Calculated properties

α-gallium(III) nitride, nitrogen-site germanium, +2 charge state, S = 3/2, near-C3v symmetry
functional: DD-PBE0 on HSE06 geometries
spin population summed over all Ga atoms: 0.59 electrons
spin population summed over all Ge atoms: 1.26 electrons
spin population summed over all N atoms: 1.15 electrons

β-gallia, oxygen-site phosphorus, defect charge 0, S = 1/2, O position (3 × Ga, d_avg = 1.91 Å), ~Cs point symmetry
functional: DD-PBE0 on HSE06 geometries
remark: this charge is never the stable one
spin population summed over all Ga atoms: 0.08 electrons
spin population summed over all O atoms: 0.26 electrons
spin population summed over all P atoms: 0.67 electrons

InGaZnO₄ (indium gallium zinc oxide) (P2/m), defect pair of oxygen-site nitrogen and a gallium-on-zinc antisite defect, S = 1/2 center in charge state +1 on the O site (2 Ga + 2 Zn, d_avg = 2.03 Å), symmetry close to Cs, host with ordered rows of Ga and Zn
functional: DD-PBE0 on HSE06 geometries
spin population summed over all Ga atoms: -0.02 electrons
spin population summed over all In atoms: 0.00 electrons
spin population summed over all N atoms: 0.85 electrons
spin population summed over all O atoms: 0.16 electrons
spin population summed over all Zn atoms: 0.02 electrons